Computed values

the study of doping limits (r2SCAN, against HSE06's band edges) gives Zn3Al2S6 in No. 146 an n-type Fermi-level pinning position below the conduction band edge of 1.04 eV, a Fermi-level limit for hole doping, measured upward from the top of the valence band of 0.99 eV and a higher of the two doping limits, each measured into the gap from its band edge of 1.04 eV.
DFT (r2SCAN) predicts that FeBi2 in No. 140 has a ρ of 11.04 g/cm³, a formation energy with respect to competing phases of 361 meV/atom, an atomization energy per atom of 2.71 eV per atom and a DOS(EF) of 0.66 per eV per atom.
GW (G0W0 from r2SCAN) predicts that Ca4TiN4 in No. 2 has a theoretical bandgap of 2.63 eV.
DFT (r2SCAN) predicts that OsB in No. 187 has a ρ of 16.18 g/cm³, a formation energy with respect to competing phases of -16 meV/atom, an atomization energy per atom of 7.42 eV per atom and a DOS(EF) of 0.24 per eV per atom.
r2SCAN+rVV10 gives the (100) face of RbAlSi3O8 in No. 2 an electron affinity (semilocal DFT) of 2.31 eV and a VBM depth below vacuum (semi-local functional) of 7.88 eV.
DFT (r2SCAN) gives ZrGe2O6 in No. 136 a heat of formation of -2.35 eV per atom.
r2SCAN0 gives Ba24Sr11LuO36 in Pmmm (no spin) a theoretical bandgap of 0.00 eV.
a hydrogen-like model (on r2SCAN+rVV10's band mass) gives Na_Sn in SnO in No. 31 (remark: a hydrogen-like estimate) an energy of the defect's acceptor level (E_VBM = 0) of 0.07 eV and an energy separation between the deepest defect level and the nearest band edge of 0.07 eV.
DFT (r2SCAN) gives HfTi2N4 in Pnma a V/N of 10.2 Å3/atom.
DFT (r2SCAN) predicts that Zr2MnFe3 in P63/mmc has a V/N of 15.3 Å3/atom.
DFT (r2SCAN) gives the (10-1) face of Ti3ON in No. 12 an E_surf of 1.62 J/m².
DFT (r2SCAN) gives NdCu4Si2 in Cmmm a current spin polarisation (positive for majority spin) of 0.00 %, a lowest plasma frequency ωp along any direction of 5.53 eV, a maximum plasma frequency over all directions of 6.62 eV, a bulk resistivity times mean free path, ρ0λ of 12.0 10⁻¹⁶ Ω m², a ρλ along the best axis of 10.5 10⁻¹⁶ Ω m² and a worst-axis ρλ product of 13.8 10⁻¹⁶ Ω m².